Simulation summary

formula & symmetry & case & functional & surface energy σ [J m-2] \\
\hline
Ca3AuSn3Ge2 & P-62m & (10-10) face, 19.6 Å film & PBEsol & 0.62 \\